| crystal | symmetry | system | functional | remark | Hf 4f core-level binding energy shift relative to substitutional Hf on the Si site in charge state 0 [eV] |
|---|---|---|---|---|---|
| alpha-quartz SiO$_{2}$ | P3$_{2}$21, trigonal | F-Hf pair (F$_{\mathrm{O}}$–Hf$_{\mathrm{Si}}$), charge -1, atom: Hf with 3 O at 1.95 to 2.00 Å and 1 F at 1.97 Å, part of the defect | PBEsol ΔSCF on r2SCAN geometries | such values missed their lab check, which had only other elements; the frozen core may make Hf's shifts 10 to 20% too large | -1.49 |